Within DFT-r2SCAN, a neutral Co vacancy in Co2VGa in Fm-3m (Co-rich) is found to have a formation energy E_f of 1.4 eV.

Within DFT-r2SCAN, a (101) slab of cobalt monogermanide (CoGe) in #62 (terminated by Ge over Ge and 2 Co) is found to have a work function Φ of 5.0 eV.

Ti_{Al} in aluminium sulphide (Al₂S₃) in #141 (Wyckoff position 16h (0, 0.02, 0.67)) was studied in r²SCAN with HSE06 band edges, where its no. of unpaired electrons for defect charge +1 equals 0.00, its no. of unpaired electrons for defect charge 0 equals 1 and its no. of unpaired electrons for defect charge -1 equals 2.

Within DFT-r2SCAN, TiSmO₃Cl(010) in #12 (terminated by TiSmO3Cl over TiSmO3Cl, from the bulk band edges) (remark: 4f levels left out) is found to have an ionization energy of 7.0 eV.